DFT results

When Si dangling bond back-bonded to two Si and one O near the Al2O3/Si(001) interface (0.6 Å into the Si from interface 2, the lower (001) face of Si against Al2O3, total charge 0, reaction: Si-H + HF → Si-F + H2) is calculated with HISS (remark: one path at one site in one model; r2SCAN's zero-point terms may not suit the hybrids; not checked against measurements), the transition-state energy relative to the isolated neutral passivated site and gas-phase HF is 0.68 eV.